| compound | symmetry | system | theory | remark | result | measured |
|---|---|---|---|---|---|---|
| cubic nickel disilicide | Fm3̄m | Zn_Ni, 6.25% Zn | PBE | - | lattice parameter a 5.474 Å; mean dopant–neighbour distance over the 8 closest atoms 2.481 Å; relative change in volume per atom 1.714 % | - |
| tetragonal Sc₂PCl₃ | P4/mmm | Hf_Sc, 1 in 8 | SevenNet-0 (machine-learned potential) | - | substitution energy E_sub 1.2 eV | - |
| Ir3CoCu2Al6 | Amm2 | Ru substituting for Ir (next to 8 Al, 4 Cu and 2 Ir), 16.7% Ru | PBEsol | - | DOS near E_F (about ±0.4 eV) 0.353 states/eV per atom | - |
| 1T-SnSe2 | P-3m1 | sheet, 2 layers | PBE+D3 | - | energy of cleavage 0.3 J/m^2 | - |
| (100) orthorhombic InAl₂SbAs₂ surface | Imm2 | 4.2 Å film | r2SCAN | - | surface formation energy 0.5 J/m^2 | - |
| triclinic Ti₃GeAs₄O₂ | P1 | - | PBE | - | formation energy from the elements -0.9 eV per atom | - |
| (001) orthorhombic Cu₂Zn surface | Cmcm | 7.4 Å film | revPBE+D3(BJ) | doubtful: it includes the strain energy of another functional's geometry | surface formation energy 2.6 J/m^2 | - |
| CdO | Fm-3m | In substituting for Cd, 6.25% In | r2SCAN | - | lattice parameter a 4.732 Å; mean dopant–neighbour distance over the 6 closest atoms 2.237 Å; relative change in volume per atom 0.453 % | - |
| monoclinic Ir₄Pd₄Ge₃Si₅ | Pm | - | PET-OMat-S (machine-learned potential) | - | volume 15 Å³ per atom | - |
| MgZn2O3 | Cmc21 | (100) surface, 14.6 Å film | PBEsol | - | ionization energy 6.4 eV | - |
| tetragonal TiGaAl | I4̄m2 | Sn_Al (next to 8 Al and 4 Ti), 1 in 8 | LDA | - | DOS near E_F (about ±0.4 eV) 0.484 states/eV per atom | - |
| monoclinic TaW₂N₃ | Pm | - | SCAN | - | DOS near E_F (about ±0.4 eV) 0.450 states/eV per atom | - |
| (112̄0) trigonal GaAl₂Sb₃ surface | P3m1 | 6.5 Å film | PBEsol | - | surface formation energy 0.6 J/m^2 | - |
| monoclinic Y₂TaNbO₈ | P2 | neutral Taᵢ, 24-atom cell, from the pure elements | r2SCAN | doubtful: it includes the strain energy of another functional's geometry | defect formation enthalpy ΔH_f 4.0 eV | - |
| TaNbTi6Si8 | Fmmm | - | PBE | - | theoretical density 5.422 g/cm³; mean distance to the closest neighbouring atom 2.602 Å; lattice parameter a 7.178 Å; lattice parameter b 8.851 Å; lattice parameter c 15.15 Å; mean interatomic distance between niobium and its 12 nearest neighbouring atoms 2.797 Å | - |
| (110) tetragonal TiCoCuAl surface | P4mm | 6.0 Å film | PBE | - | E_vac − E_F 4.2 eV | - |
| monoclinic CdSn₅O₆ | Pm | sheet, 2 layers | PBE+D3(BJ) | doubtful | ionization energy 4.0 eV | - |
| trigonal MoWS₃Se | P3m1 | neutral V_Se (next to 3 W), 36-atom cell | GFN1-xTB (tight binding) | - | theoretical largest E_g near the Fermi energy 0.515 eV; theoretical highest occupied to lowest unoccupied eigenvalue gap 0.515 eV | - |
| NiCuAl2 | P4/mmm | (110) surface, 4.1 Å film | PBEsol | - | E_vac − E_F 4.8 eV | - |
| (112̄0) rhombohedral Al₅As₄Sb surface | R3m | 8.2 Å film | PBEsol | - | theoretical minimum direct band gap 1.136 eV | - |
| rhombohedral diindium tritelluride | R3̄m | - | MACE-MPA-0 (machine-learned potential) | doubtful: it includes the strain energy of another functional's geometry | formation energy from the elements -0.3 eV per atom | In2Te3 (F-43m): formation enthalpy -47 kcal/mol (298 K) |
| orthorhombic Ni₂GeSi | Pmm2 | - | PBEsol | - | DOS near E_F (about ±0.2 eV) 0.323 states/eV per atom; avg. Fermi velocity v_F 5.720 10⁵ m/s | - |
| Ta2WRu | P4/mmm | (110) surface, 6.7 Å film | PBEsol | doubtful | DOS near E_F (about ±0.2 eV) 0.895 states/eV per atom | - |
| rhombohedral La₂WO₆ | R3̄ | - | r2SCAN | doubtful: it includes the strain energy of another functional's geometry | formation energy from the elements -3.1 eV per atom | La2WO6 (phase not stated): formation enthalpy -2807 kJ/mol |